DFT results

ordered Hf0.75Zr0.25N [Pm-3m], substitutional Ta impurity at the Zr site, 1-in-4 replacement / SevenNet-0 (machine-learned potential) / substitution energy E_sub: 1.39 eV
HfZrCN [P3m1], substitutional S impurity at the N site, 1-in-9 replacement / GGA-PBEsol (remark: doubtful: it includes the strain energy of another functional's geometry) / substitution energy E_sub: 1.78 eV
ZrTiSe2S2 [P3m1], P substituting for S (site 3 of 4), 1 in 12 / PBE+D3(BJ) / substitution energy E_sub: 2.44 eV
ReAl6 [Cmcm], substitutional Zn impurity at the Al site (site 2 of 3), 1-in-24 replacement / r²SCAN (remark: doubtful: it includes the strain energy of another functional's geometry) / substitution energy E_sub: 0.19 eV
CdHg4Te5 [Cm], Sb substituting for Te (site 4 of 5), 1 in 15 / LDA (remark: doubtful: it includes the strain energy of another functional's geometry) / substitution energy E_sub: 0.74 eV
ordered ZnIn0.5Al1.5O4 [Cm], substitutional Cu impurity at the Zn site (site 2 of 2), 1-in-4 replacement / MACE-MPA-0 (machine-learned potential) / substitution energy E_sub: 2.41 eV
ordered Cd0.5Zn0.5Se0.75Te0.25 [Pmm2], substitutional P impurity at the Se site (site 2 of 2), 1-in-12 replacement / r²SCAN (remark: doubtful: it includes the strain energy of another functional's geometry) / substitution energy E_sub: 1.95 eV
ordered Mg0.8Zn0.2O [R-3m], substitutional Ag impurity at the Mg site (site 2 of 2), 1-in-16 replacement / SevenNet-0 (machine-learned potential) / substitution energy E_sub: 5.83 eV